DFT results

compound  symmetry  case  method  remark  result
BrCsHI  Pm  -  PET-MAD-S 1.6 (machine-learned potential)  -  cell volume per atom 42.9 Å^3/atom
PdPt2Bi2  R-3m  +2% biaxial strain in the (0001) plane, other dimensions held  DFT-HSE06  -  lowest q = 0 optical phonon frequency ν_opt (minus sign if imaginary) 62.85 cm-1
In4NSbPAs  Cm  -  optB88-vdW  doubtful: it includes the strain energy of another functional's geometry  formation energy from the elements -0.02 eV atom⁻¹
Al5GaTe6  Cm  -  DFT (LDA)  -  cell volume per atom 29.9 Å^3/atom
Be2TeSe  Cmmm  -  DFT-PBEsol  -  reciprocal of the direction-averaged inverse hole effective mass 0.443 m_e; Voigt–Reuss–Hill shear modulus 30.50 GPa; polycrystalline Young's modulus (Hill) 78.69 GPa; highest Γ-point phonon frequency of the simulation cell 544.4 cm-1; mixing enthalpy with respect to P42/mnm BeSe and P42/mnm BeTe 18.94 meV per atom; νH 0.290
MgZrIrAl  F-43m  -  DFT-PBEsol  -  lowest q = 0 optical phonon frequency ν_opt (minus sign if imaginary) 150.5 cm-1; mean high-frequency relative permittivity 19.41; orientationally averaged refractive index in the long-wavelength limit 4.406; birefringence (ne − no) 0.000
IrLaZn  P-6m2  -  DFT-PBEsol  without LO-TO splitting  top zone-centre optical mode 221 cm-1
Ag2Ga2S3Te  C2  +1.5% biaxial strain in the (001) plane  DFT-PBEsol  -  cell volume per atom 23.2 Å^3/atom
Co2GeSi2  P-3m1  -  DFT-PBEsol  -  lowest q = 0 optical phonon frequency ν_opt (minus sign if imaginary) 156.9 cm-1; e-ph resistivity at 300 K (I ∥ ab) 29.75 μΩ·cm; c-axis ρe-ph at 300 K 47.46 μΩ·cm; e-ph coupling constant 0.237; electronic mean free path ℓ at 300 K 7.883 nm
Al2B6N5P3  P3m1  -  GFN1-xTB (tight binding)  -  cell volume per atom 9.7 Å^3/atom
AlAs2Ga6P5  R3m  -  DFT-HSE06  -  calculated energy band gap 2.02 eV
In4N3P  Cm  -  DFT-PBEsol  -  formation energy from the elements 0.08 eV atom⁻¹